Calculated properties

[r²SCAN+rVV10] MgY2ZrO6 in P2_1/c, neutral Mg monovacancy, 40-atom cell: net spin moment of the cell = 2 μB, largest spin moment on one atom = 0.326 μB
[LC-ωPBE] rock-salt SnTe in Fm-3m, Mo on the Sn site, 1 in 16: net spin moment of the cell = 4 μB, largest spin moment on one atom = 2.697 μB
[DFT-PBEsol] Pd2GeO6, F on the O site (next to 2 Ge and 1 Pd) in a sheet, 1 in 30: net spin moment of the cell = 1 μB, largest spin moment on one atom = 0.473 μB
[DFT (LDA)] CaZnAsCl, Se substituting for Cl in a sheet, 1 in 8 (remark: doubtful): net spin moment of the cell = 0.000 μB, largest spin moment on one atom = 0.000 μB